First-principles data

Calculations on Pb3SSe2 [P-3m1, #164] (biaxial ε∥ = +0.75%, (0001) plane) with DFT (r2SCAN) yield a strain perpendicular to the (0001) plane of -0.787 %.